LiCa3 in Pm-3m / PBE (remark: doubtful: it includes the strain energy of another functional's geometry) / ΔE_mix vs. Fm-3m Ca and Fm-3m Li: 45.28 meV atom⁻¹